At the rev-vdW-DF2 level, AlB₃N₃P (space group Imm2, orthorhombic) shows a heat of formation of -0.84 eV per atom. According to PBE, Ba₃Zr₂SnO₉ (space group P4/mmm, tetragonal) has a volumetric mass density of 6.312 g/cm3, a mean nearest-neighbour distance of 2.276 Å, a lattice parameter a of 4.229 Å, a lattice constant c of 12.61 Å and an average nearest-neighbor distance at the 5-coordinate Zr site of 2.114 Å. At the rev-vdW-DF2 level, TaNbMo3 (space group Cm) (-1% uniaxial strain along [010]) shows a DOS within ~0.2 eV of EF of 0.533 states/eV per atom, an elastic strain energy of 1.662 meV per atom and a uniaxial stress (tension positive) of -3.366 GPa. According to PBE, Te (space group Pm3̄m, cubic) has a DOS within ~0.2 eV of EF of 0.568 states/eV per atom and an average vF of 15.52 10⁵ m/s.